Computed values

According to r2SCAN+D3(BJ), La2Rh2Zn [C2/c] has a volume per atom of 21.6 A^3/atom.
According to HSE06, the (110) surface of Hf2MnIr [P4/mmm] (4.5 Å film) has a DOS near EF (about ±0.2 eV) of 0.463 states/eV per atom, a spin polarization ratio near the Fermi energy of 12.18 % and a largest local magnetic moment (spin contribution) of 3.912 μB.
According to r2SCAN, neutral V_Mn in MnPt₂Cu₅ intermetallic [Pbam] (32-atom cell) has a DOS near EF (about ±0.4 eV) of 0.339 states/eV per atom, a spin polarization ratio near the Fermi energy of 0.18 %, a total spin moment ms of the cell of 4.787 μB and a largest local magnetic moment (spin contribution) of 4.106 μB.
At the PET-MAD-S 1.6 (machine-learned potential) level, NbW4Mo5 [P4/mmm] (remark: without LO-TO splitting) shows a maximum zone-center phonon frequency (no LO-TO splitting) of 243 cm^-1.
According to HSE06, CaBiS₂Br(100) [C2/m] (13.2 Å film) has an ionization energy of 6.12 eV.
According to PBEsol, Cs₂CoSeSF [P3m1] has a volume per atom of 22.3 A^3/atom.
At the PBEsol level, ordered SnNi₂Se₀.₅S₂.₅ [Cm] shows an average distance between Se and its 3 nearest neighbours of 2.378 angstrom and an average distance between S and its 3 nearest neighbours of 2.245 angstrom.
According to r2SCAN, neutral V_N in hafnium zirconium titanium nitride (Hf₄ZrTiN₆) [P3] (36-atom cell) has a DOS near EF (about ±0.4 eV) of 0.294 states/eV per atom.
At the optB88-vdW level, Bi_Mg in normal spinel magnesium aluminium oxide (1 in 8) shows a total spin moment ms of the cell of 0.999 μB and a largest local magnetic moment (spin contribution) of 0.296 μB.
According to MACE-MPA-0 (machine-learned potential), neutral V_Ti (site 2 of 3) in Ti₅In₂ intermetallic [C2/m] (28-atom cell, Ti-rich) has an E_f of 1.85 eV.
According to HSE06, La₆Cu₃Zn₁₀In₂Ga₉ [P2] (close pair) (remark: doubtful: it includes the strain energy of another functional's geometry) has a pairwise interaction energy ΔE_int (positive = repulsive) of 0.099 eV.
At the r2SCAN level, Re substituting for Ta in M-YTaO4 [C2/c] (1 in 4) shows a total spin moment ms of the cell of 2 μB and a largest local magnetic moment (spin contribution) of 0.983 μB.
According to HSE06, neutral Sn_Te (site 7 of 8) in Sn₂BiSb₃Te₈ [Cm] (42-atom cell, from the pure elements) (remark: doubtful: it includes the strain energy of another functional's geometry) has an E_f of 1.60 eV.
According to PBEsol, calcium iron silicide (CaFe₂Si₂) [I4/mmm] has a DOS near EF (about ±0.2 eV) of 0.833 states/eV per atom, a spin polarization ratio near the Fermi energy of -43.32 % and a largest local magnetic moment (spin contribution) of 0.730 μB.
At the M08-HX level, ordered HgSi₀.₅Ge₀.₅O₃ [R3̄] shows a theoretical E_gap of 6.01 eV.
According to PBEsol, Zr₃US₄Se₄ [Pm] has a DOS near EF (about ±0.4 eV) of 0.617 states/eV per atom, a spin polarization ratio near the Fermi energy of 80.93 %, a largest local magnetic moment (spin contribution) of 1.651 μB and a mixing enthalpy with respect to Pnma USSe and Pnma ZrSSe of 30.73 meV atom⁻¹.
At the MACE-MPA-0 (machine-learned potential) level, LaRhAsO [P4/nmm] shows an elastic constant C44 of 36.92 GPa, a νH of 0.310, a speed of sound (longitudinal, polycrystalline) of 4.464 km s⁻¹, an aggregate shear-wave velocity VS of 2.343 km s⁻¹ and a θD from the mean sound velocity of 297.5 K.
At the r2SCAN+D3(BJ) level, Mg2Rh6C [Fm-3m] shows a formation enthalpy of -0.30 eV per atom.
At the LDA level, Zr₂Ni₂Ag intermetallic [P4/mbm] (remark: doubtful: it includes the strain energy of another functional's geometry) shows a formation enthalpy of -0.41 eV per atom.
At the MACE-MPA-0 (machine-learned potential) level, Pt_Ag in Au₂Ag intermetallic [I4/mmm] (1 in 9) shows a ΔE_sub of 0.20 eV.
At the SOGGA level, a neutral Ge vacancy in Fe5Ge [P-3m1] (36-atom cell, Fe-rich) (remark: doubtful: it includes the strain energy of another functional's geometry) shows an E_f of 3.04 eV.
At the r2SCAN+rVV10 level, neutral V_La in LaCo₂BP [I4mm] (25-atom cell, from the pure elements) shows an E_f of 3.75 eV.
At the HISS+SOC level, Na₂TlPS₄(100) [I4̄2m] (7.0 Å film) shows an ionization energy of 6.64 eV.
According to PBEsol, ordered Cd₀.₂₅Zn₀.₇₅Se₀.₅Te₀.₅(010) [Cm] (10.5 Å film) has an electron affinity χ of 3.87 eV.